Computed values

| crystal | functional | remark | energy of adsorption (negative = exothermic) [eV] | formation energy referenced to gas-phase CH$_{4}$, NH$_{3}$, SiH$_{4}$, HCl and H$_{2}$ [eV] |
|---|---|---|---|---|
| SiCl3N(CH3)2 adsorbed on Si-terminated C49-TiSi2(021) (axes a < c < b) | optB88-vdW//rev-vdW-DF2 | the same calculation in rev-vdW-DF2 missed its lab check | -0.81 | -2.02 |